Calculated properties

[r2SCAN molecular dynamics] Cl/Si(100) at a coverage of 10.2 atoms/nm² (starting from the clean p(2×2) buckled-dimer surface), one impact of a neutral 25 eV H atom, impinging along the normal, aimed 0.1 Å from the highest Si, with the line 1.85 Å from an Cl atom 1.0 Å over the top and 0.10 Å from an Si atom in the top level, surface at 0 K, at maximum projectile force (remark: the pseudopotentials make the closest collision's repulsion too low; one trajectory, not a mean): projectile–nearest Si distance = 0.70 Å, projectile depth below the topmost host atom (negative if above) = -0.67 Å, kinetic energy E_kin of the bombarding particle = 0.87 eV